Task: estimate the SG4 result for LaNb₂Al₄ (I4/mmm) (remark: doubtful: it includes the strain energy of another functional's geometry).
Answer: formation energy from the elements -0.36 eV/atom

Task: estimate the HSE06 result for the neutral arsenic vacancy (VAs) (site 4 of 4) in In₃Ga₃P₂As₄ (P1) (24-atom cell, from the pure elements) (remark: doubtful: it includes the strain energy of another functional's geometry).
Answer: energy of formation 2.85 eV